VMo6 intermetallic (R-3m), (0001) surface plane, slab thickness = 6.3 Å
functional: HSE
E_vac − E_F: 3.86 eV

Ta2Mo5 (R-3m), (10-11) surface, 3.8 Å film
functional: GGA-PBEsol
DOS near E_F (about ±0.2 eV): 1.278 states/eV per atom

NaClF2(10-10) (R-3m), slab thickness = 8.6 Å
functional: GGA-PBEsol
E_vac − E_CBM: 4.91 eV

Au8Al intermetallic (I4/mmm), (101) surface plane, slab thickness = 7.2 Å
functional: HSE
E_vac − E_F: 4.87 eV

niobium molybdenum boride NbMoB2 (Amm2), vanadium incorporated on the Nb sublattice, substituted fraction x = 1/7
functional: DFT-LDA
remark: doubtful: it includes the strain energy of another functional's geometry
substitution energy E_sub: 0.08 eV

Pt5S2Se6Te2 (P1), Bi substituting for Te (site 1 of 2), 1 in 4
functional: HSE06+D3(BJ)
substitution energy E_sub: 0.18 eV

Ir2Ni intermetallic (Immm), (110) surface plane, slab thickness = 13.0 Å
functional: optB88-vdW
DOS near E_F (about ±0.2 eV): 1.211 states/eV per atom

Nb6MoRu intermetallic (I4/mmm), (100) surface plane, slab thickness = 4.5 Å
functional: GGA-PBEsol
E_vac − E_F: 4.40 eV

MnFe2Al3 intermetallic, slab model of the (101) surface, ~8 Å thick ({310} of the parent cubic lattice), outermost Al replaced by Ga
functional: AM05
DOS near E_F (about ±0.2 eV): 1.107 states/eV per atom
spin polarisation in the vicinity of the Fermi level: -51.06 %
largest on-site spin moment: 2.736 Bohr magnetons

ScZrNi2 intermetallic (Fm-3m)
functional: GAM
C44: 54.98 GPa
VRH Poisson's ratio: 0.306
isotropic aggregate V_P: 5.292 km s⁻¹
speed of sound (shear waves, polycrystal): 2.796 km s⁻¹
Debye temperature from elastic constants: 364.3 K

Al5InP2Sb4 (Cm)
functional: GGA-PBEsol
modulus of rigidity (Hill average): 30.75 GPa
Young's modulus (Voigt–Reuss–Hill average): 78.60 GPa
VRH Poisson's ratio: 0.278
empirical Vickers hardness estimate: 4.643 GPa

nickel platinum fluoride Ni2PtF8 (C2/m), (001) surface plane, slab thickness = 4.2 Å
functional: HSE
remark: not the ground state
calculated energy gap: 4.07 eV